Relaxed structures from a DFT study of Cl on S's site next to a vacancy of S in ZnS (F-43m)

They can include metastable forms and reference structures, such as a clean host or a free molecule. Learned potentials proposed many of the starting structures, and made any amorphous part.

A periodic cell (ClS126Zn128, charge +1), relaxed in HSE06:
255
Lattice="-10.8506 10.8506 10.8506 10.8506 -10.8506 10.8506 10.8506 10.8506 -10.8506" pbc="T T T"
Zn 10.86 8.143 -8.128
Zn 8.144 10.839 -8.137
S 9.498 6.784 -6.78
S 6.783 9.49 -6.783
Zn 8.139 8.136 -5.423
Zn 5.431 10.843 -5.428
Zn 8.147 13.542 -5.409
Zn 5.421 16.273 -5.401
S 14.922 4.072 -4.063
S 6.783 6.773 -4.073
S 12.209 6.783 -4.067
S 4.076 9.483 -4.073
S 9.495 9.495 -4.07
S 6.779 12.201 -4.065
S 4.064 14.915 -4.064
Zn 2.713 5.421 -2.71
Zn 8.141 5.402 -2.733
Zn 13.562 5.432 -2.717
Zn 5.433 8.129 -2.709
Zn 10.846 8.136 -2.713
Zn 8.143 10.847 -2.709
Zn 2.745 10.859 -2.74
Zn 5.433 13.566 -2.71
Zn 2.715 16.284 -2.71
S 4.07 1.361 -1.36
S 6.781 4.064 -1.362
S 12.206 4.067 -1.365
S 4.065 6.782 -1.352
S 9.489 6.77 -1.369
S 1.375 9.485 -1.367
S 6.784 9.492 -1.356
S 4.073 12.209 -1.354
S 1.358 14.924 -1.354
S 1.347 4.082 -1.346
Zn 0.237 11.089 -0.224
Zn 16.161 5.311 -0.09
Zn 5.424 0.005 0.001
Zn 2.713 2.719 0
Zn 8.133 2.708 -0.002
Zn 13.541 2.692 -0.009
Zn 18.989 2.689 0.006
Zn 5.426 5.42 -0.001
Zn 10.839 5.417 -0.009
Zn 2.73 8.132 0.022
Zn 8.141 8.131 -0.002
Zn 13.539 8.14 0.006
Zn 5.44 10.855 0.002
Zn 2.75 13.601 -0.005
Zn 0.003 16.292 0.002
S 4.072 -1.355 1.359
S 9.493 -1.357 1.36
S 12.199 1.349 1.36
S 17.63 1.343 1.354
S 1.362 1.352 1.354
S 6.773 1.364 1.36
S 4.047 4.091 1.361
S 9.49 4.065 1.355
S 14.901 4.051 1.374
S 6.783 6.778 1.354
S 12.193 6.78 1.354
S 1.295 6.85 1.362
S 4.08 9.498 1.356
S 9.49 9.5 1.355
S 1.38 12.231 1.37
S 6.785 12.214 1.361
S -1.353 14.931 1.356
S 4.082 14.933 1.369
S 1.362 17.636 1.361
S -1.351 20.341 1.355
Zn -0.224 8.256 2.535
Zn 5.426 -2.711 2.717
Zn 16.27 -2.715 2.714
Zn 2.718 -0.002 2.719
Zn 8.13 0.001 2.711
Zn 13.556 -0.011 2.712
Zn 0.01 2.701 2.707
Zn 5.411 2.723 2.713
Zn 10.839 2.706 2.712
Zn 16.27 2.677 2.71
Zn 8.134 5.42 2.714
Zn 13.527 5.42 2.711
Zn 2.679 5.463 2.705
Zn 5.437 8.137 2.713
Zn 10.839 8.145 2.714
Zn 2.719 10.825 2.721
Zn 8.142 10.861 2.722
Zn -0.026 13.57 2.721
Zn 5.432 13.565 2.725
Zn -2.714 16.288 2.713
Zn 2.713 16.284 2.725
Zn -2.624 5.292 2.827
S -1.378 6.815 4.029
S 1.259 9.476 3.967
S -1.375 12.11 3.966
S 4.076 -4.067 4.084
S 9.496 -4.07 4.075
S 1.374 -1.36 4.086
S 6.78 -1.354 4.075
S 12.204 -1.362 4.074
S 14.913 1.346 4.074
S -1.353 1.354 4.067
S 4.07 1.356 4.077
S 9.488 1.354 4.074
S 17.609 4.044 4.085
S 1.348 4.079 4.058
S 6.774 4.07 4.072
S 12.196 4.063 4.074
S 4.056 6.793 4.057
S 9.489 6.784 4.068
S 14.894 6.759 4.084
S 6.783 9.499 4.071
S 4.06 12.202 4.066
S -4.058 14.908 4.057
S 1.351 14.911 4.066
Zn 5.436 -5.414 5.445
Zn 10.848 -5.425 5.437
Zn 8.143 -2.707 5.422
Zn 13.557 -2.722 5.427
Zn 0.008 -0.003 5.429
Zn 5.424 -0.002 5.437
Zn 10.847 -0.002 5.424
Zn 2.71 2.718 5.422
Zn 8.128 2.707 5.427
Zn 13.561 2.711 5.424
Zn 0.004 5.444 5.407
Zn 5.414 5.432 5.42
Zn 10.842 5.431 5.423
Zn -2.727 8.125 5.443
Zn 2.659 8.149 5.366
Zn 8.135 8.14 5.428
Zn 13.541 8.147 5.441
Zn -0.007 10.844 5.395
Zn -5.408 10.855 5.406
Zn 5.422 10.851 5.426
Zn -2.702 13.51 5.365
Zn 2.711 13.562 5.428
Zn -5.419 16.265 5.42
Zn 0 16.273 5.426
Zn 2.74 -2.705 5.455
S 4.035 9.489 6.745
S -1.362 14.886 6.745
S 9.483 -6.736 6.834
S 6.799 -4.051 6.807
S 12.197 -4.065 6.801
S 4.113 -1.367 6.833
S 9.495 -1.355 6.789
S 6.785 1.348 6.801
S 1.363 1.356 6.784
S 12.206 1.356 6.784
S -1.354 4.082 6.765
S 4.066 4.071 6.78
S 9.482 4.077 6.778
S -4.074 6.777 6.79
S 1.346 6.793 6.764
S 6.772 6.784 6.778
S 12.2 6.78 6.786
S -1.36 9.491 6.768
S 9.494 9.496 6.781
S -4.058 12.197 6.764
S 1.344 12.195 6.761
S 6.782 12.21 6.784
S -6.78 14.917 6.78
Zn 10.849 -8.128 8.142
Zn 10.817 -2.733 8.149
Zn 2.721 -0.001 8.142
Zn 8.116 -0.032 8.149
Zn 0.005 2.719 8.132
Zn 5.42 2.714 8.14
Zn 10.858 2.746 8.111
Zn -2.705 5.422 8.144
Zn 2.707 5.432 8.128
Zn 8.128 5.434 8.142
Zn -5.429 8.147 8.144
Zn -0.005 8.142 8.136
Zn 5.401 8.142 8.117
Zn 10.846 8.144 8.142
Zn -2.709 10.846 8.136
Zn 2.705 10.846 8.125
Zn 8.135 10.847 8.138
Zn -8.132 10.856 8.131
Zn -5.419 13.558 8.128
Zn -0.005 13.556 8.125
Zn 5.431 13.563 8.134
Zn 8.162 -5.332 8.214
Zn 5.517 -2.688 8.214
S 6.801 -6.771 9.505
S 4.079 -4.049 9.505
S 1.353 -1.355 9.494
S 4.081 1.348 9.504
S -1.356 1.365 9.488
S 9.484 1.376 9.483
S -4.067 4.071 9.495
S 1.361 4.071 9.491
S 6.781 4.065 9.499
S -6.78 6.785 9.495
S -1.354 6.783 9.495
S 4.063 6.782 9.488
S 9.491 6.785 9.495
S -9.487 9.496 9.488
S -4.068 9.498 9.495
S 1.354 9.494 9.491
S 6.769 9.49 9.482
S -1.357 12.205 9.491
S 4.066 12.207 9.486
S 9.461 -3.934 9.64
S 6.915 -1.388 9.639
Zn 10.854 -5.383 10.833
Zn -0.006 0.006 10.848
Zn 5.466 0.005 10.833
Zn 5.42 5.427 10.85
Zn 2.708 8.134 10.849
Zn 8.131 8.142 10.848
Zn -10.845 10.846 10.848
Zn -0.006 10.845 10.849
Zn 5.416 10.84 10.842
Zn -2.708 2.716 10.853
Zn 2.718 2.714 10.851
Zn 8.131 2.731 10.873
Zn -5.416 5.436 10.852
Zn 0.004 5.425 10.852
Zn -8.135 8.143 10.853
Zn -2.712 8.14 10.852
Zn 8.674 -2.174 11.213
S 9.5 -6.781 12.191
S 4.069 -1.35 12.191
S 6.85 1.296 12.213
S 1.351 1.363 12.205
S 4.09 4.048 12.211
S -1.356 4.073 12.209
S -4.066 6.786 12.212
S 1.363 6.774 12.211
S 6.777 6.784 12.205
S 4.064 9.491 12.206
Cl 6.746 -4.104 12.265
Zn 8.256 -0.225 13.384
Zn 2.7 0.01 13.558
Zn -0.003 2.719 13.57
Zn 5.462 2.679 13.555
Zn -2.712 5.427 13.568
Zn 2.723 5.411 13.563
Zn 0 8.131 13.562
Zn 5.292 -2.624 13.676
S 1.353 -1.352 14.917
S 6.815 -1.378 14.879
S 4.078 1.349 14.909
S -1.361 1.374 14.936
S -4.067 4.077 14.935
S 1.356 4.071 14.928
S 4.069 6.775 14.923
Zn -0.003 0.009 16.279
Zn -2.706 2.741 16.305
Zn 2.717 2.711 16.273
S 4.081 -1.353 17.615
S 1.356 1.364 17.634
S -1.355 1.354 20.345

A periodic cell (ClS126Zn128, charge +1), relaxed in HSE06:
255
Lattice="-10.8506 10.8506 10.8506 10.8506 -10.8506 10.8506 10.8506 10.8506 -10.8506" pbc="T T T"
S 9.493 9.499 -9.494
Zn 10.848 8.141 -8.135
Zn 8.143 10.853 -8.132
S 9.492 6.784 -6.782
S 14.912 6.781 -6.781
S 6.783 9.498 -6.782
Zn 8.14 8.141 -5.423
Zn 5.427 10.849 -5.426
S 14.919 4.072 -4.069
S 6.778 6.786 -4.074
S 12.2 6.789 -4.072
S 9.49 9.507 -4.066
S 6.767 12.236 -4.084
Zn 5.414 13.633 -2.766
Zn 5.424 2.714 -2.712
Zn 2.721 5.424 -2.718
Zn 8.128 5.424 -2.723
Zn 13.55 5.429 -2.731
Zn 5.426 8.143 -2.715
Zn 10.852 8.15 -2.711
Zn 2.718 10.863 -2.714
Zn 8.129 10.871 -2.721
Zn 2.72 16.278 -2.718
S 9.499 1.361 -1.35
S 1.363 4.064 -1.362
S 6.78 4.071 -1.357
S 12.206 4.075 -1.356
S 4.07 6.784 -1.36
S 9.48 6.793 -1.368
S 1.357 9.502 -1.357
S 6.778 9.509 -1.364
S 4.076 12.248 -1.391
S 1.36 20.338 -1.36
Zn 16.202 5.347 -0.133
Zn 5.423 0.001 0.008
Zn 2.719 2.708 -0.001
Zn 8.128 2.709 -0.002
Zn 13.549 2.683 -0.031
Zn 18.997 2.692 0.001
Zn 0.032 5.425 -0.001
Zn 5.423 5.427 -0.002
Zn 10.807 5.42 -0.033
Zn 2.723 8.147 -0.006
Zn 8.127 8.15 -0.001
Zn 0.005 10.858 0.004
Zn 5.421 10.877 -0.021
Zn 2.715 13.57 -0.005
Zn 0 16.275 0
Zn 2.712 18.985 0.007
Zn 0.004 21.694 -0.002
S -1.343 4.063 1.345
S 14.938 4.071 1.349
S 12.172 6.798 1.342
S 4.074 9.509 1.344
S 4.067 -1.358 1.361
S 9.498 -1.355 1.361
S 14.922 -1.355 1.358
S 1.358 1.353 1.354
S 6.78 1.358 1.361
S 12.209 1.362 1.36
S 17.629 1.367 1.364
S 4.07 4.068 1.355
S 9.487 4.07 1.358
S 1.368 6.784 1.355
S 6.777 6.786 1.353
S -1.361 9.487 1.373
S 9.497 9.493 1.359
S 1.358 12.21 1.355
S 6.781 12.212 1.352
S 4.067 14.922 1.359
S 1.351 17.632 1.36
Zn 13.322 5.215 2.486
Zn 10.855 -2.714 2.713
Zn 2.712 -0.002 2.717
Zn 8.131 -0.006 2.712
Zn 13.565 -0.005 2.714
Zn 0.017 2.7 2.721
Zn 5.422 2.712 2.716
Zn 10.816 2.687 2.708
Zn 16.296 2.707 2.74
Zn 2.723 5.422 2.718
Zn 8.12 5.425 2.712
Zn 0.023 8.133 2.715
Zn 5.42 8.143 2.708
Zn 10.828 8.153 2.745
Zn 2.718 10.854 2.71
Zn 8.135 10.853 2.71
Zn -0.016 13.55 2.714
Zn 5.426 13.565 2.711
Zn -2.712 16.275 2.711
Zn 2.704 16.272 2.714
Zn -2.604 5.328 2.805
S 9.498 -4.07 4.069
S 6.778 -1.358 4.072
S 12.208 -1.353 4.072
S 1.342 -1.343 4.073
S -1.387 1.395 4.076
S 4.065 1.357 4.072
S 9.484 1.351 4.08
S 14.921 1.364 4.067
S 1.358 4.071 4.074
S 6.776 4.068 4.075
S 12.19 4.06 4.081
S -1.357 6.802 4.077
S 4.073 6.78 4.073
S 9.479 6.78 4.072
S 12.259 9.435 4.085
S 1.362 9.496 4.069
S 6.779 9.495 4.066
S -1.379 12.178 4.061
S 4.07 12.21 4.069
S 9.516 12.183 4.069
S -4.067 14.918 4.068
S 1.345 14.912 4.068
Zn 2.705 -2.705 5.418
Zn 8.146 -2.708 5.418
Zn 13.572 -2.712 5.42
Zn -0.016 0.022 5.427
Zn 5.423 0.001 5.424
Zn 10.856 0.003 5.431
Zn 2.714 2.711 5.436
Zn 8.129 2.716 5.435
Zn 13.593 2.722 5.439
Zn -2.76 2.77 5.421
Zn 0.011 5.432 5.435
Zn 5.419 5.417 5.44
Zn 10.832 5.449 5.435
Zn 2.718 8.137 5.428
Zn 8.122 8.139 5.431
Zn 5.423 10.848 5.421
Zn -5.399 10.861 5.439
Zn 0 10.852 5.423
Zn -2.709 13.561 5.42
Zn 2.709 13.564 5.421
Zn -0.005 16.276 5.421
Zn 5.425 16.272 5.413
Zn -2.724 8.167 5.452
S 14.937 4.182 6.684
S 12.263 6.785 6.727
S 6.784 -4.07 6.773
S 12.214 -4.071 6.775
S 4.064 -1.354 6.782
S 9.492 -1.353 6.79
S 14.919 -1.35 6.78
S 1.355 1.356 6.791
S 6.775 1.352 6.792
S 12.216 1.374 6.776
S -1.367 4.084 6.775
S 4.073 4.051 6.803
S 9.498 4.072 6.783
S -4.092 6.808 6.774
S 1.363 6.782 6.788
S 6.778 6.778 6.79
S -6.766 9.492 6.784
S -1.346 9.499 6.79
S 4.072 9.494 6.783
S 9.502 9.483 6.775
S -4.058 12.213 6.791
S 1.357 12.208 6.781
S 6.792 12.199 6.774
S -6.779 14.917 6.778
S -1.357 14.92 6.779
Zn 8.146 -5.428 8.105
Zn 5.428 -2.713 8.112
Zn 10.872 -2.707 8.121
Zn 8.13 0.004 8.143
Zn -0.006 2.719 8.136
Zn 10.851 2.715 8.143
Zn -2.731 5.434 8.128
Zn 2.716 5.418 8.147
Zn 8.135 5.422 8.146
Zn 0.004 8.135 8.146
Zn 5.424 8.137 8.144
Zn 10.88 8.134 8.111
Zn 2.709 10.844 8.132
Zn 8.146 10.842 8.133
Zn -2.706 10.853 8.146
Zn 5.427 13.548 8.111
Zn -0.005 13.561 8.132
Zn 2.713 0 8.152
Zn 5.416 2.683 8.175
Zn -5.418 8.154 8.163
S 6.8 -6.796 9.477
S 4.059 -4.05 9.49
S 9.511 -4.087 9.48
S 1.369 -1.366 9.516
S 6.759 -1.367 9.512
S 4.083 1.3 9.549
S -1.358 1.36 9.494
S 9.491 1.352 9.499
S -4.078 4.081 9.487
S 1.359 4.059 9.499
S 6.781 4.06 9.502
S 12.213 4.077 9.485
S -6.783 6.785 9.496
S -1.363 6.779 9.489
S 4.07 6.78 9.499
S 9.514 6.783 9.476
S -4.06 9.502 9.509
S 1.36 9.496 9.499
S 6.787 9.496 9.495
S -6.78 12.201 9.491
S 4.078 12.205 9.488
Zn 8.25 -2.624 10.742
Zn -2.718 2.719 10.844
Zn -0.002 5.421 10.848
Zn 8.151 8.135 10.842
Zn 2.739 -2.685 10.893
Zn 0 0.003 10.852
Zn 2.717 2.699 10.857
Zn 8.129 2.701 10.861
Zn -5.429 5.431 10.856
Zn 5.427 5.423 10.855
Zn -2.708 8.135 10.857
Zn 2.714 8.135 10.854
Zn -0.002 10.847 10.85
Zn 5.429 10.844 10.854
Zn 5.401 -0.081 10.962
Cl 6.81 -4.125 12.167
S 1.369 1.335 12.217
S 6.768 1.34 12.223
S -1.353 4.061 12.207
S 4.07 4.064 12.208
S 9.491 4.063 12.204
S -4.066 6.78 12.212
S 1.355 6.78 12.205
S 6.79 6.783 12.2
S 4.113 -1.511 12.372
Zn 2.726 -0.027 13.559
Zn 8.08 -0.038 13.58
Zn 0.007 2.703 13.562
Zn 5.417 2.712 13.575
Zn -2.708 5.421 13.562
Zn 2.713 5.424 13.559
Zn -5.427 8.134 13.564
Zn 5.434 8.135 13.56
Zn 4.872 -2.863 14.334
S 6.693 -6.668 14.923
S 6.722 -1.424 14.928
S 4.072 1.342 14.925
S -4.062 4.063 14.92
S 1.361 4.064 14.916
S 4.072 6.782 14.913
Zn 5.277 -5.116 16.136
Zn 2.853 -2.788 16.231
Zn 0.028 -0.03 16.275
Zn -2.698 2.698 16.264
Zn 2.718 2.708 16.271
Zn 0.008 5.423 16.267
Zn 5.426 5.425 16.272
S 1.362 1.348 17.627
S -1.348 4.061 17.623
Zn 2.711 -0.005 18.987
Zn 0.007 2.706 18.982
S -1.351 1.353 20.341

A periodic cell (ClS126Zn128, charge +3), relaxed in DD-r2SCAN (18.4% exact exchange):
255
Lattice="-10.7866 10.7866 10.7866 10.7866 -10.7866 10.7866 10.7866 10.7866 -10.7866" pbc="T T T"
Zn 8.101 10.754 -8.082
S 9.434 6.743 -6.745
S 6.74 9.433 -6.741
Zn 5.394 5.399 -5.393
Zn 8.088 8.083 -5.394
Zn 5.393 10.759 -5.386
Zn 10.793 10.778 -5.392
Zn 8.116 13.416 -5.343
S 12.119 6.757 -4.061
S 9.429 9.445 -4.052
S 14.835 4.045 -4.042
S 9.445 4.052 -4.039
S 6.739 6.742 -4.046
S 4.039 9.432 -4.041
S 6.724 12.126 -4.035
Zn 13.431 5.385 -2.757
Zn 5.395 2.718 -2.681
Zn 2.711 5.39 -2.7
Zn 8.081 5.395 -2.702
Zn 5.396 8.086 -2.697
Zn 10.767 8.096 -2.71
Zn 2.699 10.781 -2.696
Zn 8.087 10.776 -2.688
Zn 5.39 13.461 -2.663
Zn 2.696 16.18 -2.653
S 1.354 4.04 -1.354
S 4.047 6.739 -1.351
S 9.429 6.751 -1.356
S 12.124 9.445 -1.358
S 9.43 12.14 -1.356
S 1.352 20.218 -1.354
S 4.056 1.353 -1.344
S 9.445 1.353 -1.34
S 12.14 4.05 -1.344
S 6.747 4.052 -1.341
S 6.735 9.438 -1.348
S 4.033 12.127 -1.34
S 1.343 14.826 -1.343
S 6.735 14.83 -1.346
S 4.042 17.526 -1.333
Zn 15.842 5.051 -0.373
Zn 5.396 0.003 0.013
Zn 13.433 2.629 -0.026
Zn 18.874 2.636 0.002
Zn 2.71 2.7 0.002
Zn 8.083 2.694 0.002
Zn 0.062 5.4 0.002
Zn 5.395 5.396 0.002
Zn 10.737 5.378 -0.031
Zn 2.722 8.098 -0.009
Zn 8.076 8.091 -0.001
Zn 13.413 8.069 -0.033
Zn 0.048 10.832 -0.003
Zn 5.395 10.784 0.005
Zn 10.766 10.792 -0.01
Zn 2.704 13.491 0.008
Zn 8.088 13.481 0.006
Zn -0.002 16.18 0.009
Zn 2.69 18.879 0.018
Zn 0.002 21.559 -0.002
S 1.365 1.332 1.332
S 17.532 1.32 1.345
S 4.049 4.044 1.348
S 1.373 6.74 1.348
S 6.74 6.744 1.348
S 12.096 6.754 1.34
S 9.431 9.444 1.343
S 6.738 12.136 1.346
S -1.345 20.219 1.344
S 9.438 -1.349 1.355
S 6.744 1.35 1.352
S 12.125 1.339 1.366
S 9.436 4.044 1.355
S 14.836 4.019 1.363
S 4.046 9.439 1.352
S -1.331 9.453 1.377
S 1.359 12.146 1.365
S -1.349 14.83 1.353
S 4.046 14.833 1.353
S 1.346 17.526 1.35
Zn 13.278 5.235 2.53
Zn 2.707 -0.01 2.698
Zn 8.085 -0.003 2.695
Zn 13.476 -0.027 2.697
Zn 0.055 2.647 2.697
Zn 16.185 2.607 2.691
Zn 5.395 2.695 2.697
Zn 10.753 2.674 2.7
Zn 2.723 5.385 2.707
Zn 8.071 5.39 2.692
Zn 0.069 8.089 2.687
Zn 5.394 8.088 2.696
Zn 10.728 8.097 2.708
Zn 2.712 10.79 2.701
Zn 8.077 10.79 2.694
Zn -2.685 10.854 2.684
Zn 0.005 13.498 2.703
Zn 5.393 13.481 2.695
Zn 2.695 16.18 2.696
Zn 0 18.871 2.698
Zn -2.323 5.051 3.035
S 4.041 -4.043 4.042
S 1.345 -1.346 4.039
S 6.738 -1.347 4.044
S -1.346 1.348 4.036
S 14.828 1.334 4.048
S 4.04 1.351 4.041
S 1.346 4.045 4.042
S 6.737 4.047 4.044
S 17.514 4.019 4.041
S 4.048 6.744 4.048
S 9.423 6.739 4.048
S 6.742 9.436 4.041
S 4.049 12.137 4.05
S -4.042 14.834 4.049
S 12.131 -1.354 4.051
S 9.43 1.341 4.056
S 12.124 4.033 4.067
S -1.317 6.767 4.066
S 1.354 9.443 4.051
S -3.999 9.463 4.098
S -1.343 12.139 4.054
S 1.351 14.835 4.05
Zn 2.693 -2.693 5.377
Zn 8.099 -2.689 5.368
Zn 13.493 -2.701 5.384
Zn 5.389 0.003 5.378
Zn 10.786 -0.006 5.391
Zn 2.703 2.693 5.396
Zn 8.082 2.704 5.386
Zn 13.48 2.659 5.397
Zn 0.06 5.385 5.445
Zn 5.394 5.394 5.395
Zn 10.743 5.393 5.394
Zn 2.713 8.094 5.396
Zn 8.072 8.093 5.4
Zn 0.012 10.793 5.399
Zn 5.392 10.777 5.383
Zn 10.755 10.815 5.4
Zn -5.39 10.87 5.448
Zn -2.688 13.505 5.397
Zn 2.694 13.479 5.387
Zn -0.011 16.181 5.381
Zn 5.383 16.172 5.367
Zn -2.663 8.069 5.463
Zn -5.226 5.235 5.598
Zn 13.266 8.285 5.611
S 12.149 -4.061 6.728
S 6.742 -4.047 6.717
S 9.434 -1.354 6.748
S 4.039 -1.344 6.736
S 12.13 1.343 6.747
S 1.343 1.352 6.738
S 6.725 1.36 6.731
S -1.353 4.05 6.736
S 4.039 4.049 6.739
S 9.433 4.039 6.747
S 6.739 6.739 6.744
S 4.051 9.441 6.745
S 9.444 9.431 6.737
S 1.352 12.138 6.747
S 6.758 12.118 6.725
S -6.736 14.827 6.739
S 14.81 4.033 6.752
S 12.115 6.716 6.761
S -4.036 6.754 6.781
S 1.364 6.757 6.757
S -1.339 9.445 6.752
S -6.721 9.451 6.752
S -4.024 12.157 6.765
Zn 8.088 -5.386 8.028
Zn 5.403 -2.697 8.021
Zn 10.834 -2.697 8.042
Zn 8.093 0.046 8.042
Zn 5.393 13.434 8.035
Zn 2.69 0.007 8.078
Zn 0.004 2.693 8.096
Zn 5.387 2.711 8.085
Zn 10.785 2.697 8.091
Zn -2.666 5.378 8.139
Zn 2.709 5.394 8.101
Zn 8.08 5.393 8.092
Zn -5.405 8.097 8.148
Zn 0.013 8.096 8.11
Zn 5.392 8.084 8.09
Zn 10.755 8.09 8.122
Zn -8.097 10.815 8.122
Zn -2.687 10.792 8.111
Zn 2.695 10.778 8.084
Zn 8.092 10.773 8.088
Zn -0.006 13.479 8.085
S 6.774 -6.766 9.414
S 9.458 -4.074 9.418
S 4.024 -4.019 9.407
S 12.128 -1.354 9.443
S 6.713 -1.333 9.421
S 9.434 1.341 9.443
S 4.035 1.352 9.433
S 6.737 4.043 9.439
S 1.343 4.052 9.432
S 4.048 6.743 9.443
S 9.429 6.731 9.447
S -1.34 6.75 9.448
S -4.04 9.443 9.445
S 1.355 9.445 9.447
S 6.746 9.432 9.434
S 4.054 12.134 9.436
Zn 8.44 -2.353 10.437
Zn 5.406 0.067 10.775
Zn 2.693 2.718 10.778
Zn 8.098 2.719 10.778
Zn -5.388 5.39 10.805
Zn 0.006 5.395 10.795
Zn 5.394 5.398 10.788
Zn -2.695 8.091 10.8
Zn 2.697 8.083 10.789
Zn 8.084 8.084 10.792
Zn -0.009 10.776 10.789
Zn 5.386 10.754 10.775
S 9.463 -6.766 12.103
S 3.992 -1.324 12.089
S 1.325 1.371 12.114
S 6.737 1.364 12.139
S 4.041 4.047 12.132
S -1.356 4.052 12.129
S -4.045 6.744 12.137
S 1.35 6.742 12.137
S 6.74 6.739 12.136
S -6.738 9.436 12.134
S 4.044 9.433 12.137
Zn 2.642 0.083 13.48
Zn -0.016 2.718 13.481
Zn 5.388 2.731 13.488
Zn -2.699 5.396 13.482
Zn 2.696 5.399 13.483
Zn 8.088 5.398 13.482
Zn -5.393 8.088 13.483
Zn 0.001 8.086 13.481
Zn 5.394 8.082 13.483
Zn 5.089 -2.206 13.787
Cl 4.069 -4.039 14.807
S 1.338 -1.335 14.811
S 4.048 1.347 14.828
S -1.352 1.353 14.82
S -4.045 4.044 14.827
S 1.351 4.041 14.826
S -1.346 6.739 14.829
S 4.048 6.738 14.829
Zn -2.698 2.7 16.167
Zn 2.69 2.711 16.186
Zn 0.003 5.39 16.166
S 1.351 1.344 17.525
S -1.343 4.04 17.523
Zn 0.003 2.695 18.873
S -1.342 1.342 20.219
